First-principles data

formula, symmetry, case, expt., functional, direction-averaged lattice thermal conductivity at 300 K from the phonon BTE with a machine-learning interatomic potential [W/m·K], highest principal lattice thermal conductivity at 300 K from the Peierls–Boltzmann equation with a machine-learned force field [W/m·K], "κ_L along the lowest-κ direction at 300 K (MLIP, BTE) [W/m·K]", "lattice thermal conductivity anisotropy ratio κ_max/κ_min at 300 K (BTE, machine-learned potential)", "mean lattice contribution to the thermal conductivity at 300 K with all elements monoisotopic (Boltzmann equation, machine-learnt potential) [W/m·K]", "phonon ⟨Γ/ω⟩ at 300 K (MLIP, BTE) [%]"
monoclinic RbAlSe₂, C2/c, temperature: 300, -, "Boltzmann equation in PET-MAD, on a structure that the potential relaxed and DFT didn't", 1.02, 2.22, 0.40, 5.55, 1.03, 4.8
orthorhombic Na₂CaMgSb₂, Pmc2₁, temperature: 300, -, "Boltzmann equation in PET-MAD, on a structure that the potential relaxed and DFT didn't", 1.19, 1.42, 0.81, 1.74, 1.20, 2.6
monoclinic PtGeO₄, P2/m, temperature: 300, -, "Boltzmann equation in PET-MAD, on a structure that the potential relaxed and DFT didn't", 31.30, 48.72, 20.72, 2.35, 31.90, 1.1
rhombohedral NaLuO₂, R3̄m, temperature: 300, -, Boltzmann equation in PET-MAD (on a structure that the potential relaxed and DFT didn't), 9.50, 12.10, 4.40, 2.77, 9.50, 2.7
tetragonal Li₃MgCd₂As₃, I4̄m2, "temperature: 300, grain: 50", -, Boltzmann equation in PET-MAD (on a structure that the potential relaxed and DFT didn't), 3.50, 4.00, 2.30, 1.75, 3.50, 2.0
alpha-quartz silica, P3₂21, temperature: 300, "thermal conductivity = 7.6 W/(m K) (quartz, 293 K)", "Boltzmann equation in PET-MAD, on a structure that the potential relaxed and DFT didn't", 6.65, 9.85, 5.06, 1.95, 6.67, 1.9
monoclinic CsPdTe₂, C2/m, temperature: 300, -, "Boltzmann equation in PET-MAD, on a structure that the potential relaxed and DFT didn't", 0.27, 0.37, 0.16, 2.31, 0.27, 6.9
Li2UO4, C2/m, temperature: 300, -, "Boltzmann equation in PET-OMat, on a structure that the potential relaxed and DFT didn't", 10.50, 18.95, 5.15, 3.68, 10.54, 2.7